- Zr3O (#167): r2SCAN meta-GGA electronic DOS at the Fermi energy 0.34 per eV per atom
- Ca3Ag2In4 (C2/m): r2SCAN meta-GGA electronic DOS at the Fermi energy 0.38 per eV per atom
- copper indium telluride (CuInTe2) (#160): r²SCAN+rVV10 electronic DOS at the Fermi energy 0.075 per eV per atom
- Ta11O2 (#1): r2SCAN meta-GGA electronic DOS at the Fermi energy 0.60 per eV per atom
- Mo2VTi (#216): r2SCAN meta-GGA electronic DOS at the Fermi energy 0.88 per eV per atom
- ScMg2Rh (I4/mmm): r2SCAN meta-GGA electronic DOS at the Fermi energy 0.37 per eV per atom
- MgIn2Bi2 (Cm): r²SCAN+rVV10 electronic DOS at the Fermi energy 0.24 per eV per atom
- Sn4AuPt3Sr2 (#115): r2SCAN meta-GGA electronic DOS at the Fermi energy 0.40 per eV per atom
- Ca3PdPt8 (R-3m): r2SCAN meta-GGA electronic DOS at the Fermi energy 0.61 per eV per atom
- Ir4VY2Si3 (#115): r2SCAN meta-GGA electronic DOS at the Fermi energy 0.53 per eV per atom
- InHg2Se (#12): r²SCAN+rVV10 electronic DOS at the Fermi energy 0.012 per eV per atom
- zincblende SnGe: r2SCAN meta-GGA electronic DOS at the Fermi energy 0.003 per eV per atom
- Ti3CSb (#63): r2SCAN meta-GGA electronic DOS at the Fermi energy 0.56 per eV per atom
- PtCo8Zr3 (#160): r2SCAN meta-GGA electronic DOS at the Fermi energy 0.79 per eV per atom
- Al5Ag5Ca2 (#47): r2SCAN meta-GGA electronic DOS at the Fermi energy 0.33 per eV per atom
- BiPdMg2 (#51): r2SCAN meta-GGA electronic DOS at the Fermi energy 0.38 per eV per atom